Simulation summary

According to HSE06 hybrid DFT, Rh2ZnB(110) surface [Cmcm] (13.9 Å thick film) has a calculated band gap of 0.00 eV.
According to DFT (PBEsol), Co replacing Zn in ordered chalcopyrite zinc tin diphosphide (25% Co substitution) (remark: doubtful) has a net spin magnetization integrated over the cell of 0.359 μ_B and a highest spin magnetic moment among all atomic sites of 0.220 μ_B.
According to DFT (PBEsol), a neutral missing In atom (site 2 of 7) in In7GaPAs7 [P1] (relative to the pure elements, supercell of 32 atoms) (remark: doubtful) has an E_f of 2.98 eV.
According to HSE06 hybrid DFT, a neutral Pd vacancy (13-fold site) in Pd4GaAl3 [R3] (32-atom cell, from the pure elements) (remark: doubtful: it includes the strain energy of another functional's geometry) has an E_f of 2.55 eV.
According to r²SCAN+D3(BJ)-ATM, TaTi2O6 [P42/mnm] has a V/N of 10.9 A^3/atom.
At the PET-MAD-S 1.6 (machine-learned potential) level, CsRb3Cd2Sn2 [Pm] shows a modulus of rigidity (Hill average) of 6.05 GPa, a Young's modulus E in the Hill approximation of 15.60 GPa and an isotropic Poisson ratio (VRH) of 0.289.
According to DFT-LDA, Zr5Fe4Rh(101) surface [P4/mmm] (6.2 Å thick film) (remark: doubtful: it includes the strain energy of another functional's geometry) has a γ_surf of 2.87 J m⁻².
At the r2SCAN meta-GGA level, SnPtGe(110) surface [F-43m] (11.0 Å thick film) shows a γ_surf of 0.69 J m⁻².
At the DFT (PBEsol) level, L12 TiPd3 [Pm-3m] shows a density of states within about 0.4 eV of the Fermi energy of 0.865 states/eV per atom.
At the r2SCAN meta-GGA level, Rb2CaZn2SeS3 [Cm] shows a formation enthalpy of -1.46 eV per atom.
According to SOGGA, Co9PdB4P2 [Cmme] (middle dopant pair) (remark: doubtful: it includes the strain energy of another functional's geometry) has a defect–defect interaction energy (negative if attractive) of -0.149 eV.
According to PET-OMat-S (machine-learned potential), Y5NiAu4 [P4/mmm] has a formation enthalpy of -0.77 eV per atom.
At the BEEF-vdW level, Ge replacing Al (8-fold site) in Y3Ru2Al9 [Immm] (substituted fraction x = 1/18) shows a density of states within about 0.4 eV of the Fermi energy of 0.410 states/eV per atom.
At the r2SCAN meta-GGA level, Ge replacing Al (site 3 of 3) in NbIr4Al5 [P4/mmm] (substituted fraction x = 1/20) shows a ΔE_sub of 2.73 eV.
According to TASK, N substituting for O (next to 1 W) in Ba2WMoO8 [I-4] (1 in 16) has a net spin magnetization integrated over the cell of 0.996 μ_B and a highest spin magnetic moment among all atomic sites of 0.603 μ_B.
According to HSE06 hybrid DFT, Fe2TlS2(100) surface [I4/mmm] (3.6 Å thick film) (remark: doubtful: it includes the strain energy of another functional's geometry) has a γ_surf of 0.89 J m⁻².
At the BEEF-vdW level, Ti6NO [P-31c] (remark: doubtful: it includes the strain energy of another functional's geometry) shows a formation enthalpy of -1.15 eV per atom.
According to DFT (PBEsol), Sb replacing As in Ga4N3As [Pm] (substituted fraction x = 1/4) has a density of states within about 0.4 eV of the Fermi energy of 0.086 states/eV per atom.
At the r2SCAN meta-GGA level, Pd2Te3 [P-3m1] shows a density of states within about 0.2 eV of the Fermi energy of 0.538 states/eV per atom.
According to DFT-LDA, Ba2CaFeO6(110) surface [Fm-3m] (8.7 Å thick film) has a density of states within about 0.2 eV of the Fermi energy of 0.567 states/eV per atom, a spin polarization P close to the Fermi level of -48.17 % and a highest spin magnetic moment among all atomic sites of 2.226 μ_B.
According to rVV10, NbFeSe2 [P21/c] has a V/N of 20.4 A^3/atom.
According to HSE06 hybrid DFT, Na3Ba3PBi2 [P-62m] has a calculated band gap of 0.90 eV.
According to r2SCAN meta-GGA, PdCoIn4 [P4/mmm] has a second-order elastic constant C33 of 137.7 GPa, a second-order elastic constant C44 of 33.29 GPa, an isotropic Poisson ratio (VRH) of 0.339, a speed of sound (longitudinal, polycrystalline) of 4.071 km s⁻¹, an aggregate shear-wave velocity V_S of 2.010 km s⁻¹ and a Debye temperature derived from elastic moduli of 245.2 K.
According to PBEsol+SOC, uranium dibismuthide(100) surface [P4/nmm] (8.8 Å thick film) (remark: not the ground state; doubtful: the cells may differ in a second way, such as a distortion that only some of them made, so their differences needn't come from the stated change) has a workfunction of 4.37 eV.
At the MACE-MPA-0 (machine-learned potential) level, SrCoZnP(101) surface [P4/nmm] (7.0 Å thick film) shows a γ_surf of 0.76 J m⁻².
At the PET-OMAD-S (machine-learned potential) level, a neutral N vacancy (next to 3 Ge and 1 Zr) in Zr3Ge3N8 [Imm2] (28-atom cell, from the pure elements) shows an E_f of 1.53 eV.
At the GAM level, the (11-20) surface of beta-Nb2C [P-31m] (8.1 Å film) shows a density of states within about 0.2 eV of the Fermi energy of 0.786 states/eV per atom.
According to r²SCAN+rVV10, As replacing Ti in 1T-titanium(IV) selenide [P-3m1] (substituted fraction x = 1/9) has a unit-cell edge length a of 3.581 Å, a unit-cell edge length c of 5.981 Å, a mean dopant-site bond length (CN = 6) of 2.606 Å and a volumetric strain based on volume per atom of 0.459 %.
At the r²SCAN+rVV10 level, Co4Ni8Cu(100) surface [C2/m] (11.6 Å thick film) (remark: doubtful: it includes the strain energy of another functional's geometry) shows a γ_surf of 3.00 J m⁻².
According to r2SCAN meta-GGA, LaRhSiN(100) surface [P4/nmm] (4.0 Å thick film) has a γ_surf of 1.46 J m⁻².
According to r2SCAN meta-GGA, the (11-20) surface of BaZn2Al [R-3m] (8.8 Å film) has a ⟨d_NN⟩ of 2.791 Å, a film thickness (nucleus to nucleus) of 7.232 Å and a minimum interatomic distance of 2.586 Å.
According to HSE06 hybrid DFT, Fe3Al2B2(110) surface [Cmmm] (11.4 Å thick film) has a density of states within about 0.2 eV of the Fermi energy of 0.195 states/eV per atom, a spin polarization P close to the Fermi level of -2.51 % and a highest spin magnetic moment among all atomic sites of 2.759 μ_B.